Simulation summary

Formula  Symmetry  System  Theory  Remark  Electron affinity χ [eV]
orthorhombic lutetium(III) telluride (Lu<sub>2</sub>Te<sub>3</sub>)  No. 70  (001)-oriented surface, film thickness 18.9 Å  HSE06  -  3.9
Sb<sub>4</sub>STe<sub>5</sub>  -  sheet  HSE06  doubtful  4.0
rhombohedral AlGa<sub>4</sub>N<sub>2</sub>P<sub>3</sub> (11-20)  No. 160  film thickness 3.6 Å  r2SCAN+SOC  -  3.3
orthorhombic CuGeNO (010)  No. 26  film thickness 13.5 Å  r2SCAN  -  4.8
orthorhombic scandium sesquisulfide (Sc<sub>2</sub>S<sub>3</sub>)  No. 70  (010)-oriented surface, film thickness 5.1 Å  LDA  -  4.4
monoclinic AgBS<sub>2</sub> (001)  No. 15  film thickness 6.9 Å  BEEF-vdW  -  4.1
orthorhombic Ga<sub>2</sub>InP<sub>2</sub>Sb (010)  No. 44  film thickness 8.2 Å  r2SCAN  -  4.0
RuBa<sub>2</sub>NaO<sub>6</sub>  -  (110) film, approx. thickness 12 Å, C instead of the outermost O  HSE06  -  4.7
triclinic niobium oxide dibromide (NbOBr<sub>2</sub>)  No. 2  sheet, 1L  r2SCAN+D3(BJ)  -  4.8
GaInTe<sub>2</sub>  -  Ni<sub>In</sub> in a sheet, substitution level 1/9  HSE06  doubtful  5.0
Cs4RuO4  I4/m  (100) surface, 12.8 Å film  PBEsol  not the ground state  1.2
CaAg2SnS4  I-42m  (100) surface, 15.3 Å film  PBEsol  -  4.4
ZrBrCl  -  neutral Cl-on-Br antisite in a sheet, 36-atom cell  optB86b-vdW  doubtful  3.2
monoclinic Al<sub>5</sub>P<sub>4</sub>As (010)  No. 8  film thickness 7.8 Å  HISS  -  4.1
Pb5S2SeTe2  Imm2  (010) surface, 6.2 Å film  LDA  -  3.5
monoclinic Bi<sub>3</sub>AsS<sub>3</sub> (010)  No. 11  film thickness 10.3 Å  r2SCAN+D3(BJ)  -  4.5
tetragonal SnHgNa<sub>2</sub>Se<sub>4</sub> (100)  No. 82  film thickness 16.8 Å  PBEsol  -  4.4
In3GaP3Sb  Amm2  (010) surface, 16.7 Å film  HSE06  -  4.1
BaMgO2  Pnma  (001) surface, 18.0 Å film  vdW-DF  -  1.4
CuLa<sub>3</sub>O<sub>6</sub>  -  (110) film, ca. 10 Å thick, in the ordered crystal's own setting, outermost O sites occupied by S  LDA  -  5.3
monoclinic RhPoBr  No. 12  sheet, 1L  r2SCAN+rVV10  -  4.0
orthorhombic CdMg<sub>2</sub>S<sub>2</sub>Se (100)  No. 36  film thickness 18.5 Å  HISS  -  3.2
Pb2Sn2S3Se  R-3m  (10-10) surface, 3.6 Å film  HISS  -  3.9
tetragonal AuKC<sub>2</sub> (110)  No. 123  film thickness 9.0 Å  optB88-vdW  -  3.2
monoclinic PdAg<sub>2</sub>O<sub>2</sub> (110)  No. 12  film thickness 5.6 Å  PBEsol  -  5.5
alpha-UO3  P-3m1  (10-10) surface, 13.0 Å film  PBEsol  -  5.6
B4CO4  I-4  (110) surface, 8.1 Å film  PBEsol  -  3.0
CdSnGe2O6  C2/c  (001) surface, 5.3 Å film  r2SCAN  -  3.8
trigonal ScBN<sub>2</sub> (11-20)  No. 156  film thickness 9.1 Å  LDA  -  1.8
trigonal Cd<sub>2</sub>KRbAs<sub>2</sub> (11-20)  No. 164  film thickness 11.3 Å  PBEsol  -  3.4
orthorhombic ZnBeS<sub>2</sub> (010)  No. 31  film thickness 14.5 Å  HSE06  -  2.7
orthorhombic NbK<sub>3</sub>O<sub>2</sub>S<sub>2</sub> (110)  No. 42  film thickness 17.2 Å  r2SCAN  -  2.4